## defective α-AlF3(01-12) surface with one AlF3 added as an ad-unit, reaction Al* + 3 F* + 2 Sn(acac)2(g) → AlF(acac)2(g) + 2 SnF(acac)(g) at the added Al atom (originally bonded to 5 F), simulation cell with a 1.92 nm² cross-section parallel to the surface
RPBE//r2SCAN+rVV10 results
remark: r2SCAN+rVV10 missed its lab check on which materials etch
overall reaction energy per removed atom: 0.17 eV